{"compound": "ZrCl2I2", "space_group": "C2/c", "method": "DFT-LDA", "remark": "doubtful: it includes the strain energy of another functional's geometry", "heat of formation [eV per atom]": -1.65}
{"compound": "Ba3Bi2", "space_group": "P-3m1", "method": "MACE-MPA-0 (machine-learned potential)", "heat of formation [eV per atom]": -0.92}
{"compound": "Ca4Sb2N", "space_group": "I4/mmm", "method": "HSE", "remark": "doubtful: it includes the strain energy of another functional's geometry", "heat of formation [eV per atom]": -1.03}
{"compound": "La2IrRu2Ni", "space_group": "C2/m", "method": "N12", "heat of formation [eV per atom]": -0.37}
{"compound": "Ac4CoCl5", "space_group": "Immm", "method": "vdW-DF2", "remark": "doubtful: it includes the strain energy of another functional's geometry", "heat of formation [eV per atom]": -1.87}
{"compound": "AgZn2AlSe4", "space_group": "I-42m", "method": "PBEsol+D3(BJ)", "remark": "doubtful: it includes the strain energy of another functional's geometry", "heat of formation [eV per atom]": -0.52}
{"compound": "Sn2GeSe4", "space_group": "C2/m", "method": "HSE", "heat of formation [eV per atom]": -0.26}
{"compound": "Fe13CoIr2", "space_group": "P4/mmm", "method": "GGA-PBEsol", "heat of formation [eV per atom]": 0.00}
{"compound": "ZrPd2O6", "space_group": "P-31m", "method": "GGA-PBEsol", "heat of formation [eV per atom]": -1.40}
{"compound": "Zr3Ir2RhIn3", "space_group": "P-62m", "method": "HSE", "heat of formation [eV per atom]": -0.84}
{"compound": "Pb4STe3", "space_group": "C2/m", "method": "r²SCAN", "heat of formation [eV per atom]": -0.53}
{"compound": "Ru2TaNbC3", "space_group": "P-1", "method": "HSE", "heat of formation [eV per atom]": -0.23}
{"compound": "Y4In2O", "space_group": "P2_1/m", "method": "SevenNet-l3i5 (machine-learned potential)", "heat of formation [eV per atom]": -1.14}
{"compound": "YPd2Zn4", "space_group": "P4_2/mnm", "method": "r²SCAN+D3(BJ)-ATM", "heat of formation [eV per atom]": -0.56}
{"compound": "Ag6NiRh2Au3", "space_group": "Cmmm", "method": "GGA-PBEsol", "heat of formation [eV per atom]": 0.15}
{"compound": "Mg2PdSn2", "space_group": "I41/amd", "method": "N12", "heat of formation [eV per atom]": -0.38}
{"compound": "RuPd3Si3Ge", "space_group": "Pm", "method": "HSE", "remark": "doubtful: it includes the strain energy of another functional's geometry", "heat of formation [eV per atom]": -0.65}
{"compound": "BaSrZnBi2", "space_group": "Cmc2_1", "method": "HSE", "heat of formation [eV per atom]": -0.86}
{"compound": "Zr2CoNiSb2", "space_group": "I-42d", "method": "MACE-MPA-0 (machine-learned potential)", "heat of formation [eV per atom]": -0.75}
{"compound": "BaSc2S3", "space_group": "P-3m1", "method": "GGA-PBEsol", "heat of formation [eV per atom]": -2.01}
{"compound": "RbNaCdTe2", "space_group": "Cccm", "method": "SevenNet-0 (machine-learned potential)", "heat of formation [eV per atom]": -0.85}
{"compound": "Sn3PtS8", "space_group": "P2/m", "system": "two-dimensional structure, 1 layer", "method": "r²SCAN+D3(BJ)", "heat of formation [eV per atom]": -0.50}
{"compound": "Sc4AsSe4", "space_group": "I4/m", "method": "GGA-PBEsol", "heat of formation [eV per atom]": -1.61}
{"compound": "InGa4P3NSb", "space_group": "Cm", "method": "WC", "remark": "doubtful: it includes the strain energy of another functional's geometry", "heat of formation [eV per atom]": -0.21}
{"compound": "TaPtSi", "space_group": "Pnma", "method": "r²SCAN", "heat of formation [eV per atom]": -0.75}
{"compound": "Ga2Al2BAs5", "space_group": "R3m", "method": "r²SCAN+rVV10", "heat of formation [eV per atom]": -0.31}
{"compound": "In8Ga4Sb9P3", "space_group": "Fmm2", "method": "PET-OMAD-S (machine-learned potential)", "heat of formation [eV per atom]": -0.10}
{"compound": "Ca2Ge3O8", "space_group": "C2/m", "method": "r²SCAN", "heat of formation [eV per atom]": -2.36}
{"compound": "Ba2Mn2CoNiP4", "space_group": "C222", "method": "r²SCAN", "heat of formation [eV per atom]": -0.85}
{"compound": "HfSSe", "space_group": "Cm", "method": "rev-vdW-DF2", "heat of formation [eV per atom]": -1.54}
{"compound": "LiAgSb2O4", "space_group": "Pm", "method": "r²SCAN", "heat of formation [eV per atom]": -1.35}
{"compound": "Cd4At7Cl", "space_group": "P1", "method": "HSE", "heat of formation [eV per atom]": -0.98}